At the HISS level, Mg3HgS4 [Cmmm, No. 65] (+3.6% shear strain between [100] and [010]) shows a theoretical energy band gap of 1.6 eV.
According to SevenNet-0 (machine-learned potential), CdHgZn2S4 [R3m] has an elastic tensor component C44 of 15.93 GPa, a Poisson's ratio from the Hill-averaged bulk and shear moduli of 0.352, a speed of sound (longitudinal, polycrystalline) of 4.059 km s⁻¹, a shear sound speed (polycrystalline) of 1.940 km s⁻¹ and a Debye temperature from elastic wave velocities of 227.4 K.